DFT results

DFT (r2SCAN) gives an O atom (neighbours Ga at 1.86 Å (which has 5 O), Zn at 2.08 Å (5 O), In at 2.25 Å (5 O); 3.36 Å from the defect) at an O vacancy holding one H (charge -1; as H on metal; the missing O was bonded to 3 In and 1 Ga; nearest metals Zn at 1.4 Å, In at 1.8 Å, In at 2.3 Å, Ga at 3.0 Å and Ga at 3.5 Å) in amorphous InGaZnO4 of low density (5.53 g/cm³) (remark: such values missed their lab check; a learned potential made the glass; metals trap two of the electrons, and in HSE06 such forms are almost never as stable as charge +1; includes a lasting rearrangement of the glass) a ¹⁷O C_Q of 5.08 MHz and a η (EFG) of 0.78.
a collision-limit estimate on ωB97M(2)//PBE0-D3(BJ) predicts that the gas-phase reaction Ge(NEtMe)4 → Ge(NEtMe)3 + NEtMe (remark: not checked against measurements) has a log10 of the upper-bound first-order rate constant (s⁻¹) in the high-pressure limit at 200 °C of -13.4, a log10 of the upper-bound first-order rate constant (s⁻¹) in the high-pressure limit at 300 °C of -7.4 and a log10 of the upper-bound first-order rate constant (s⁻¹) in the high-pressure limit at 400 °C of -3.1.
r2SCAN+rVV10//rev-vdW-DF2 gives cyclic CH2CH2CHCHCH adsorbed on the Rh(211) surface (remark: the same calculation in rev-vdW-DF2 missed its lab check; the slab's lower magnetic state isn't used) an E_f (vs. CH4(g), H2(g)) of 3.48 eV.
rev-vdW-DF2 predicts that adsorbed BH2Cl on Co(0001) (remark: this method missed its lab check on binding energies) has a ΔG_ads (harmonic approximation, 200 °C, 10 Pa) of -0.77 eV, a ΔG_ads (harmonic approximation, 300 °C, 10 Pa) of -0.51 eV and a ΔG_ads (harmonic approximation, 400 °C, 10 Pa) of -0.25 eV.